r2SCAN on HSE06 geometries run on monoclinic hafnium(IV) oxide in No. 14, Co at the Hf position (CoHf), charge -2, spin 3/2, about C1 symmetry, nucleus: O with 3 Hf at 2.10 to 2.19 Å and 1 Co at 2.22 Å, 2.22 Å from the atom with the most spin finished: quadrupole coupling eQVzz/h of ¹⁷O = -0.68 MHz, net spin on the atom (in its Voronoi cell) = 0.031 electrons
HSE06 on r2SCAN geometries run on amorphous InGaZnO₄ cooled from the melt at 270 K/ps, In atom (bonded to 5 O; 3.48 Å from the defect) at interstitial H (charge -1; as a hydroxyl; nearest metals Ga at 2.5 Å, In at 2.7 Å, Zn at 3.0 Å, In at 3.4 Å and In at 3.5 Å) (remark: such values missed their lab check, which had only other elements; a learned potential made the glass; it may ionize in a larger cell; metals trap two of the electrons, and in HSE06 such forms are almost never as stable as charge +1) finished: quadrupole coupling C_Q of ¹¹⁵In = 316 MHz
dielectric-dependent range-separated hybrid r2SCAN run on substitutional point defect Pd_N in an unsupported h-BN monolayer (remark: the conduction band edge is a weakly bound state; such values missed their lab check) finished: transition level below conduction band (+1/0) = 4.13 eV, transition level below conduction band (0/-1) = 1.37 eV
PBEsol on r2SCAN geometries run on tungsten monocarbide in No. 187, Ni at the W position (NiW), rich limits from the elemental reference phases or the onset of spontaneous vacancy formation, neglecting secondary compound phases (remark: not checked against measurements) finished: solution energy (W-rich, Ni from bulk Ni) = 3.46 eV, solution energy (C-rich, Ni from bulk Ni) = 2.97 eV
r2SCAN run on elemental silicon in No. 227, cleavage through a sheet of Ge on Si sites in the (100) plane, Ge in the uncleaved crystal, Ge areal density 1.69 nm⁻², i.e. 1 per 4 primitive 2D cells, uncharged cell, interlayer spacing 1.36 Å at the cut finished: Bader charge of Ge = -0.42 e, shortest Ge-Si distance = 2.39 Å, expansion normal to the sheet = 0.02 Å
PBE0-D3(BJ)//ωB97X-D3(BJ) run on the gas-phase dissociative ionization e⁻ + ZrCl3(NH2) → ZrCl3 + NH2⁺ + 2 e⁻ (remark: not checked against measurements) finished: thermochemical threshold energy at 0 K = 15.26 eV
LDA on PBEsol geometries run on copper in No. 225, randomly placed P atoms on Cu sites, defect-to-lattice-site ratio 2.9:100 finished: density of states at the Fermi level = 0.29 states/(eV atom)
r2SCAN molecular dynamics run on α-quartz SiO2(0001) with 9.7 geminal silanols per nm², recoil ejection of H from the surface, momentum imparted along the outward normal to the topmost atom, H, held to the surface by 1 H-O bond, 1.44 nm² surface cell at 0 K (remark: not checked against measurements; from the kinematics of one elastic head-on hit from behind, so not a sputtering threshold) finished: minimum He ion energy to give the threshold recoil = 11.3 eV, minimum Ne ion energy to give the threshold recoil = 40.2 eV, minimum Ar ion energy to give the threshold recoil = 75.8 eV, minimum Kr ion energy to give the threshold recoil = 155 eV, minimum Xe ion energy to give the threshold recoil = 241 eV, minimum electron energy to give the threshold recoil = 3.34 keV
ωB97M-V//ωB97X-D3(BJ) run on gaseous OsOCl3⁻, singlet, anion of: trichlorooxoosmium finished: electronic energy of the triplet relative to the singlet = 0.40 eV
r2SCAN run on amorphous oxide of In and Zn in the atomic ratio 1:3, In atom (bonded to 5 O; 3.86 Å from the defect) at an O vacancy holding one H (charge -1; as H on metal; the missing O was bonded to 1 In and 3 Zn; nearest metals Zn at 1.5 Å, Zn at 1.8 Å, In at 2.0 Å, Zn at 2.5 Å and Zn at 3.1 Å) (remark: not checked against measurements; a learned potential made the glass; it may ionize in a larger cell; metals trap two of the electrons, and in HSE06 such forms are almost never as stable as charge +1; without the cell's charged background, about 0.2 eV higher per unit of positive charge; with the core hole its sign may differ) finished: initial-state In 1s binding-energy shift (relative to its element's mean in the defect-free film) = 0.21 eV, initial-state In 1s binding-energy shift (relative to the same atom without the defect) = 0.04 eV
ωB97M-V//r2SCAN+rVV10 run on HfF₄(100), reaction Hf(C2H5)3* + F* + Zn(C2H5)2(g) → Hf(C2H5)4* + ZnF(C2H5)(g) at a top Hf atom (originally bonded to 6 F), A = 1.52 nm² per surface cell (remark: not checked against measurements) finished: reaction energy of the ligand's uptake = 3.21 eV
PBEsol ΔSCF on HSE06 geometries run on atomistic model 2 of SiO₂ on the basal planes of 4H-SiC, Si atom (bonded to 4 C at 1.80 to 1.91 Å; 1.8 Å from the defect's centre; 1.4 Å into the 4H-SiC from the interface at the C face (000-1) of 4H-SiC) at a C dangling bond (backed by three Si) (charge -1; 0.8 Å into the 4H-SiC from the interface at the C face (000-1) of 4H-SiC) in a stack (remark: atoms' shifts narrowly missed their lab check; one small model of the interface; the frozen core made Si's shifts 12% too large in test molecules) finished: core-level Si 2p binding-energy shift (relative to the mean line inside the 4H-SiC without the defect) = -0.72 eV, initial-state part of the Si 2p shift (relative to the mean line inside the 4H-SiC without the defect) = -0.81 eV, final-state (screening) part of the Si 2p shift (relative to the mean line inside the 4H-SiC without the defect) = 0.09 eV